DFT results

Compound & Space group & Functional & Result & expt. \\
\hline
ordered Sn$_{0.5}$Ge$_{0.5}$O$_{2}$ & #65 & r²SCAN & ρ 6.62 g/cm^3; decomposition energy ΔE$_{d}$ (compound minus competing phases) 51 meV/atom; cohesive energy 4.88 eV atom⁻¹ & - \\
KY2CCl2 & P63/mmc & r²SCAN & ρ 3.81 g/cm^3; decomposition energy ΔE$_{d}$ (compound minus competing phases) 60 meV/atom; cohesive energy 4.79 eV atom⁻¹; total density of states (TDOS) at E$_{F}$ 0.29 per eV per atom & - \\
Ba$_{8}$AgP$_{5}$ & #17 & r2SCAN+rVV10 & ρ 4.83 g/cm^3; decomposition energy ΔE$_{d}$ (compound minus competing phases) -6 meV/atom; cohesive energy 3.92 eV atom⁻¹ & - \\
LiCu$_{2}$Bi$_{8}$Sb & #156 & r2SCAN+rVV10 & ρ 8.96 g/cm^3; cohesive energy 2.76 eV atom⁻¹; total density of states (TDOS) at E$_{F}$ 0.147 per eV per atom & - \\
Y2InTe4 & P3m1 & vdW-DF-cx & ρ 5.80 g/cm^3; decomposition energy ΔE$_{d}$ (compound minus competing phases) 118 meV/atom; total density of states (TDOS) at E$_{F}$ 0.71 per eV per atom & - \\
Ta$_{3}$V$_{5}$O$_{20}$ & #1 & r2SCAN+U & ρ 4.75 g/cm^3; decomposition energy ΔE$_{d}$ (compound minus competing phases) 39 meV/atom & - \\
Nb$_{2}$V$_{3}$Si & #194 & r²SCAN & ρ 6.93 g/cm^3; cohesive energy 5.59 eV atom⁻¹; total density of states (TDOS) at E$_{F}$ 0.82 per eV per atom & - \\
ZrSiO$_{4}$ & #141 & r²SCAN & ρ 4.65 g/cm^3; decomposition energy ΔE$_{d}$ (compound minus competing phases) -39 meV/atom & density 4.7 g/cm³ (zircon, mineral) \\
half-Heusler LuNiSb & - & r²SCAN & ρ 9.79 g/cm^3; decomposition energy ΔE$_{d}$ (compound minus competing phases) -149 meV/atom; cohesive energy 4.80 eV atom⁻¹ & - \\
ordered Ge$_{0.75}$Si$_{0.25}$S$_{2}$ & #9 & optB86b-vdW & ρ 2.87 g/cm^3; decomposition energy ΔE$_{d}$ (compound minus competing phases) 20 meV/atom & - \\
LaRh3O6 & Pnma & r²SCAN & ρ 7.64 g/cm^3; decomposition energy ΔE$_{d}$ (compound minus competing phases) 8 meV/atom; cohesive energy 5.36 eV atom⁻¹ & - \\
CuSiO$_{3}$ & #51 & r2SCAN+U & ρ 4.01 g/cm^3; decomposition energy ΔE$_{d}$ (compound minus competing phases) 35 meV/atom & - \\
Ti3Sn11O7 & P21 & r²SCAN & ρ 5.29 g/cm^3; decomposition energy ΔE$_{d}$ (compound minus competing phases) 68 meV/atom; cohesive energy 4.82 eV atom⁻¹; total density of states (TDOS) at E$_{F}$ 0.00 per eV per atom & - \\
Nb$_{3}$B$_{2}$ & #127 & r²SCAN & ρ 7.86 g/cm^3; decomposition energy ΔE$_{d}$ (compound minus competing phases) -32 meV/atom; cohesive energy 7.05 eV atom⁻¹; total density of states (TDOS) at E$_{F}$ 0.27 per eV per atom & density 7.95 g/cm³ (tetragonal, theoretical density) \\
Lu$_{4}$C$_{3}$ & #220 & r²SCAN & ρ 11.16 g/cm^3; decomposition energy ΔE$_{d}$ (compound minus competing phases) -8 meV/atom; cohesive energy 6.24 eV atom⁻¹ & - \\
ScVCoB6 & Pmma & r²SCAN & ρ 4.90 g/cm^3; decomposition energy ΔE$_{d}$ (compound minus competing phases) 0 meV/atom; cohesive energy 6.31 eV atom⁻¹; total density of states (TDOS) at E$_{F}$ 0.36 per eV per atom & - \\
Mg$_{2}$Ag$_{3}$In & #164 & r²SCAN & ρ 7.30 g/cm^3; decomposition energy ΔE$_{d}$ (compound minus competing phases) 0 meV/atom; cohesive energy 2.58 eV atom⁻¹; total density of states (TDOS) at E$_{F}$ 0.23 per eV per atom & - \\
Y$_{6}$Bi$_{5}$Te$_{7}$ & #21 & r2SCAN+rVV10 & ρ 7.75 g/cm^3; decomposition energy ΔE$_{d}$ (compound minus competing phases) 25 meV/atom; cohesive energy 4.37 eV atom⁻¹; total density of states (TDOS) at E$_{F}$ 0.13 per eV per atom & - \\
Fe$_{2}$SnS$_{4}$ & #111 & r²SCAN & ρ 3.83 g/cm^3; decomposition energy ΔE$_{d}$ (compound minus competing phases) 34 meV/atom; cohesive energy 3.99 eV atom⁻¹ & Fe2SnS4 (distorted inverse spinel, I41/a): density 4.32 g/cm³ (single crystal, X-ray density, X-ray diffraction) \\
Na3MgHgSbO6 & C2 & r²SCAN & ρ 5.86 g/cm^3; decomposition energy ΔE$_{d}$ (compound minus competing phases) 43 meV/atom; cohesive energy 3.84 eV atom⁻¹ & - \\
MgCuSn & #216 & GGA-PBEsol & ρ 5.89 g/cm^3; decomposition energy ΔE$_{d}$ (compound minus competing phases) -38 meV/atom; total density of states (TDOS) at E$_{F}$ 0.33 per eV per atom & - \\
Mn$_{2}$PdAl$_{2}$B$_{2}$ & #65 & r²SCAN & ρ 6.32 g/cm^3; decomposition energy ΔE$_{d}$ (compound minus competing phases) 23 meV/atom; cohesive energy 4.84 eV atom⁻¹; total density of states (TDOS) at E$_{F}$ 0.36 per eV per atom & - \\
Tl2CuAsO4 & P21/c & r2SCAN+U & ρ 6.85 g/cm^3; decomposition energy ΔE$_{d}$ (compound minus competing phases) 45 meV/atom & - \\
kesterite Ag$_{2}$ZnSiSe$_{4}$ & - & r²SCAN & ρ 5.38 g/cm^3; decomposition energy ΔE$_{d}$ (compound minus competing phases) 5 meV/atom; cohesive energy 3.22 eV atom⁻¹ & - \\
NaTaSe$_{2}$ & #194 & r2SCAN+rVV10 & ρ 7.55 g/cm^3; decomposition energy ΔE$_{d}$ (compound minus competing phases) -17 meV/atom; cohesive energy 4.83 eV atom⁻¹ & - \\
ZnGa$_{3}$Al$_{2}$As$_{6}$ & #157 & r²SCAN & ρ 4.74 g/cm^3; decomposition energy ΔE$_{d}$ (compound minus competing phases) 51 meV/atom; cohesive energy 3.29 eV atom⁻¹; total density of states (TDOS) at E$_{F}$ 0.25 per eV per atom & - \\
Sr$_{3}$WO$_{6}$ & #78 & r2SCAN+U & ρ 6.22 g/cm^3; decomposition energy ΔE$_{d}$ (compound minus competing phases) 11 meV/atom & - \\
ordered MgSnAs$_{0.5}$P$_{1.5}$ & #5 & r2SCAN+rVV10 & ρ 3.71 g/cm^3; decomposition energy ΔE$_{d}$ (compound minus competing phases) 2 meV/atom; cohesive energy 3.44 eV atom⁻¹ & - \\
Ag$_{2}$ZnGeTe$_{4}$ & #82 & r²SCAN & ρ 5.87 g/cm^3; decomposition energy ΔE$_{d}$ (compound minus competing phases) -11 meV/atom; cohesive energy 2.74 eV atom⁻¹ & - \\
HgZn$_{2}$Se$_{3}$ & #136 & r²SCAN & ρ 6.03 g/cm^3; decomposition energy ΔE$_{d}$ (compound minus competing phases) 58 meV/atom; cohesive energy 2.43 eV atom⁻¹ & - \\
ordered CoGa$_{0.5}$Al$_{0.5}$ & #225 & r²SCAN & ρ 7.74 g/cm^3; decomposition energy ΔE$_{d}$ (compound minus competing phases) 2 meV/atom; cohesive energy 4.33 eV atom⁻¹; total density of states (TDOS) at E$_{F}$ 0.21 per eV per atom & - \\
BeSiSb2 & I-42d & r2SCAN+rVV10 & ρ 4.79 g/cm^3; decomposition energy ΔE$_{d}$ (compound minus competing phases) 39 meV/atom; cohesive energy 3.53 eV atom⁻¹ & - \\